## NiIr7 (space group Fm-3m)
PBEsol results
C44: 250.9 GPa
maximum atom-resolved spin moment: 0.923 μ_B
Poisson's ratio (Hill): 0.260
longitudinal sound velocity vl (polycrystalline): 5.479 km/s
polycrystalline shear wave velocity: 3.123 km/s
θD from elastic constants: 431.5 K

## MgZrTeO6 (space group P312), +3% biaxial strain in the (11-20) plane
r2SCAN results
atomic volume: 12.5 Å3/atom

## Hg3Cd3SeTe5 (space group P3m1)
r2SCAN results
density: 6.661 g/cc
average distance from each atom to its closest neighbor: 2.797 Å
a-axis length: 4.595 Å
length of lattice vector c: 22.58 Å
mean distance between the mercury site and the 4 closest atoms: 2.818 Å

## KNa2POS3 (space group Cm), +1.5% biaxial strain in the (001) plane
revM06 results
calculated band gap: 5.67 eV

## RbK3N4F2 (space group Cm), at 15 GPa
r2SCAN+SOC results
density of states within about 0.2 eV of the Fermi energy: 0.326 states/eV per atom

## InRhPdZn (space group F-43m)
r2SCAN results
remark: without LO-TO splitting
highest-frequency Γ mode without LO–TO splitting: 189 cm⁻¹

## BiSbAlS4Br (space group Cm)
SevenNet-l3i5+D3(BJ) (machine-learned potential) results
ΔEf: -0.77 eV/atom

## Ca2HfS4 (space group I4/mmm)
r2SCANh results
calculated min. direct gap: 1.550 eV
median ħω of optical transitions: 5.567 eV